First-principles data

[PBEsol] tetragonal ZrZnIn2 (space group P4/mmm): average volume per atom = 19.5 Å3/atom
[mBEEF] cubic Sr3CaS4 (space group Pm-3m): average volume per atom = 27.1 Å3/atom